hybrid DFT (HSE06) predicts that Na3NbSe4(001) in I-43m, No. 217 (film thickness 11.0 Å) has a calculated direct gap E_g,dir of 2.224 eV.
MS2 predicts that GaAl2As3(010) in Pmn2_1, No. 31 (film thickness 12.1 Å) has a calculated direct gap E_g,dir of 1.755 eV.
HISS+SOC gives the (10-10) surface of Pb5CdS6 in P-3m1 (3.6 Å film) a calculated direct gap E_g,dir of 1.918 eV.
DFT (PBEsol) gives a thin (010)-oriented layer of ordered Ga0.5Al0.5N (approximately 8 Å thick, with In on the outermost Ga sites) a calculated direct gap E_g,dir of 1.740 eV.
DFT (r2SCAN) gives ordered Mg0.5Zn0.5Se in Pmn2_1, No. 31 a calculated direct gap E_g,dir of 2.489 eV.
hybrid DFT (HSE06) gives Ga2BP3 in Cm, No. 8 a calculated direct gap E_g,dir of 2.224 eV and a hole effective mass (harmonic mean over directions) of 0.261 m₀.
hybrid DFT (HSE06) predicts that La2GeS5(100) in Pbam, No. 55 (film thickness 3.9 Å) has a calculated direct gap E_g,dir of 1.683 eV.
hybrid DFT (HSE06) predicts that La2YScO6(010) in P2_1/c, No. 14 (film thickness 5.9 Å) has a calculated direct gap E_g,dir of 4.400 eV.